Computed values

compound; space group; method; E_surf [J/m^2]
(001) Ni₁₁Ge₃Se₂ surface; I4/mmm; r2SCAN+rVV10; 0.25